DFT results

ZB gallium(III) arsenide, B at the Ga position complexed with Ga on the As site by r2SCAN meta-GGA (remark: B_Ga–Ga_As(-2) can rearrange into a lower defect; B_Ga–Ga_As can rearrange into a lower defect) -> binding energy of the complex for B_Ga^{0} + Ga_As^{2-} -> (B_Ga–Ga_As)^{2-} (> 0 is attractive) 0.37 eV
4H-SiC (P63mc), Al on Si's site next to vanadium (V, which isn't a vacancy) on Si's site by HSE06 hybrid DFT -> binding energy of the complex for Al_Si^{1-} + V_Si^{1+} -> (Al_Si–V_Si)^{0} (> 0 is attractive) 0.61 eV, binding energy of the complex for Al_Si^{1-} + V_Si^{0} -> (Al_Si–V_Si)^{1-} (> 0 is attractive) 0.14 eV, binding energy of the complex for Al_Si^{1-} + V_Si^{1-} -> (Al_Si–V_Si)^{2-} (> 0 is attractive) -0.47 eV
IGZO (InGaZnO4) (#10), Al at the Zn position complexed with Mg at the Zn position, ordered mixed crystal by r2SCAN meta-GGA -> binding energy of the complex for Al_Zn^{1+} + Mg_Zn^{0} -> (Al_Zn–Mg_Zn)^{1+} (> 0 is attractive) 0.01 eV
monoclinic hafnia, Al at the Hf position complexed with Lu at the Hf position by HSE06 hybrid DFT (remark: the host may rearrange around Al_Hf–Lu_Hf(+1); a lower state of Al_Hf–Lu_Hf(+1) may be missing; the host may rearrange around Al_Hf(+1)) -> binding energy of the complex for Fermi level at the host's own trapped hole's level (> 0 is attractive) 1.58 eV
wurtzite AlN (P63mc), Ge on Al's site next to Zr on Al's site by PBE0 -> binding energy of the complex for Ge_Al^{1+} + Zr_Al^{1+} -> (Ge_Al–Zr_Al)^{2+} (> 0 is attractive) -0.56 eV, binding energy of the complex for Ge_Al^{1-} + Zr_Al^{1+} -> (Ge_Al–Zr_Al)^{0} (> 0 is attractive) 1.20 eV, binding energy of the complex for Ge_Al^{1-} + Zr_Al^{0} -> (Ge_Al–Zr_Al)^{1-} (> 0 is attractive) 1.30 eV
monoclinic ZrO2 (P21/c), Mg on Zr's site next to interstitial H by r2SCAN meta-GGA -> binding energy of the complex for Mg_Zr^{2-} + H_i^{1+} -> (Mg_Zr–H_i)^{1-} (> 0 is attractive) 0.93 eV, binding energy of the complex for Mg_Zr^{2-} + H_i^{1-} -> (Mg_Zr–H_i)^{3-} (> 0 is attractive) -0.20 eV
c-indium(III) oxide, Mg at the In position complexed with Si at the In position by HSE06 hybrid DFT (remark: the host may rearrange around Mg_In–Si_In(+2); the host may rearrange around Mg_In(+1)) -> binding energy of the complex for Fermi level at the host's own trapped hole's level (> 0 is attractive) 0.83 eV
α-gallium(III) nitride, Be at the Ga position complexed with S at the N position by HSE06 hybrid DFT -> binding energy of the complex for p-type limit, EF = Ev (> 0 is attractive) 0.80 eV, binding energy of the complex for EF = Ev + Eg/2 (> 0 is attractive) 1.21 eV, binding energy of the complex for n-type limit, EF = Ec (> 0 is attractive) 1.21 eV, binding energy of the complex for neutral pair from neutral constituents (> 0 is attractive) 4.00 eV
monoclinic gallium(III) oxide, Ca at the Ga position complexed with Zn at the Ga position by r2SCAN meta-GGA -> binding energy of the complex for Ca_Ga^{0} + Zn_Ga^{0} -> (Ca_Ga–Zn_Ga)^{0} (> 0 is attractive) 0.21 eV, binding energy of the complex for Ca_Ga^{1-} + Zn_Ga^{0} -> (Ca_Ga–Zn_Ga)^{1-} (> 0 is attractive) 0.09 eV, binding energy of the complex for Ca_Ga^{1-} + Zn_Ga^{1-} -> (Ca_Ga–Zn_Ga)^{2-} (> 0 is attractive) -0.38 eV
θ-Al2O3 (C2/m), Mg on Al's site next to a vacancy of Al by HSE06 hybrid DFT (remark: Mg_Al–v_Al(-4) may not be converged; Mg_Al–v_Al can rearrange into a lower defect; v_Al(-3) may not be converged) -> binding energy of the complex for Mg_Al^{1-} + Va_Al^{3-} -> (Mg_Al–Va_Al)^{4-} (> 0 is attractive) -0.90 eV
diamond cubic silicon (#227), substitutional B complexed with O in an interstitial position by HSE06 hybrid DFT -> binding energy of the complex for p-type limit, EF = Ev (> 0 is attractive) 0.23 eV, binding energy of the complex for EF = Ev + Eg/2 (> 0 is attractive) 0.23 eV, binding energy of the complex for n-type limit, EF = Ec (> 0 is attractive) 0.23 eV, binding energy of the complex for neutral pair from neutral constituents (> 0 is attractive) 0.23 eV
α-quartz silicon dioxide, C at the O position complexed with Li in an interstitial position by r2SCAN meta-GGA (remark: the host may rearrange around C_O–Li_i(+3); C_O–Li_i(+3) may not be converged) -> binding energy of the complex for C_O^{2+} + Li_i^{1+} -> (C_O–Li_i)^{3+} (> 0 is attractive) -1.71 eV
h-BN (P63/mmc), C on B's site next to Mg on B's site by r2SCAN meta-GGA -> binding energy of the complex for C_B^{1+} + Mg_B^{0} -> (C_B–Mg_B)^{1+} (> 0 is attractive) 0.99 eV, binding energy of the complex for C_B^{1+} + Mg_B^{1-} -> (C_B–Mg_B)^{0} (> 0 is attractive) 1.78 eV
zincite (zinc(II) oxide), Al at the Zn position complexed with In at the Zn position by HSE06 hybrid DFT -> binding energy of the complex for Al_Zn^{1+} + In_Zn^{1+} -> (Al_Zn–In_Zn)^{2+} (> 0 is attractive) -0.48 eV
rutile (titania), missing Ti atom complexed with H in an interstitial position by HSE06 hybrid DFT (remark: sensitive to the host's soft mode; the host may rearrange around v_Ti–H_i(+1); the host may rearrange around v_Ti(0)) -> binding energy of the complex for Fermi level at the host's own trapped hole's level (> 0 is attractive) 0.39 eV
hexagonal La2O3 (P-3m1), Ge on La's site next to N on O's site by PBE0 (remark: the host may rearrange around Ge_La–N_O(-2)) -> binding energy of the complex for Ge_La^{1-} + N_O^{1-} -> (Ge_La–N_O)^{2-} (> 0 is attractive) 0.52 eV